First-principles data

## SiO2 on Si(001), Si atom (bonded to 3 O at 1.62 to 1.64 Å and 1 Si at 2.57 Å; 1.3 Å from the defect's centre; 1.2 Å into the amorphous SiO2 from the interface) at an O vacancy (charge 0; 0.5 Å into the amorphous SiO2 from the interface) in a stack
PBEsol ΔSCF on HSE06 geometries results
remark: atoms' shifts narrowly missed their lab check; one small model of the interface; the frozen core made Si's shifts 12% too large in test molecules
core-level Si 2p binding-energy shift (relative to the same atom without the defect): -0.83 eV
initial-state part of the Si 2p shift (relative to the same atom without the defect): 0.02 eV
final-state (screening) part of the Si 2p shift (relative to the same atom without the defect): -0.85 eV